Simulation summary

## BaSrCa2Sb2O (I4mm, #107)
PBEsol0 results
remark: without LO-TO splitting
top optical phonon: 310 cm-1